Computed values

According to r2SCAN+rVV10, a neutral O atom on As's site in unpassivated clean AlAs(110) surface (cell cross-section 1.36 nm² parallel to the surface) (remark: includes a rearrangement of the surface) has an average oxygen–host bond length in the first atomic layer of the surface of 1.87 angstrom and an average O–host bond length in the fourth layer of 1.91 angstrom.